{"formula": "TmCoGa3", "sg": "Pnma, #62", "case": "(101)-oriented surface", "xc": "DFT (r2SCAN)", "E_surf [J/m²]": 1.42}
{"formula": "Sc3ZnC", "sg": "Imma, #74", "xc": "DFT (r2SCAN)", "total magnetic moment per atom [μ_B/atom]": 0.00}